| formula | space group | case | theory | remark | result |
|---|---|---|---|---|---|
| monoclinic Mg3Hf2TaN6 | C2/m, #12 | (100) face, film 19.9 angstroms in thickness | HSE06 hybrid DFT | doubtful: it includes the strain energy of another functional's geometry | surface energy σ 1.27 J/m^2 |
| InAlPAs | Pmn21 | (100) surface, 4.1 Å film | HSE06@PBE | - | E_vac − E_CBM 3.44 eV |